Simulation summary

At the RPBE on r²SCAN+rVV10 geometries level, a short-circuited W(110)/Hf0.5Zr0.5O2(001)/W(110) capacitor with a polar Pca2_1 film (8 cation planes thick, ordered alloy, bcc W strained to fit the film, abrupt single-domain model, polarization counted from cubic fluorite, with V in place of all the outermost cations and 1/2 O added for each outermost cation at its top interface) (remark: not checked against measurements; sensitive to spin; such voltages were far off in lab checks, mostly with the wrong sign) shows a V_bi at D = 0 (top electron barrier minus bottom) of 0.40 V.
At the r²SCAN+rVV10 level, a short-circuited Mo(110)/Hf0.5Zr0.5O2(001)/Mo(110) capacitor with a polar Pca2_1 film (8 cation planes thick, ordered alloy, bcc Mo strained to fit the film, abrupt single-domain model, polarization counted from cubic fluorite, with Nb in place of the metal of the electrode's first plane at its top interface) (remark: not checked against measurements; such voltages were far off in lab checks, mostly with the wrong sign) shows a V_bi at D = 0 (top electron barrier minus bottom) of -0.46 V.
According to PBEsol on r²SCAN+rVV10 geometries, a shorted capacitor of polar (Pca21) Hf0.5Zr0.5O2 (001) between Ti-ended TiN(111) electrodes (8 cation planes thick, ordered alloy, rock-salt TiN strained to fit the film, abrupt single-domain model, polarization counted from cubic fluorite, with Ta in place of all the outermost cations and 1/2 O added for each outermost cation at its top interface) (remark: not checked against measurements; such voltages were far off in lab checks, mostly with the wrong sign) has a V_bi at D = 0 (top electron barrier minus bottom) of 0.58 V.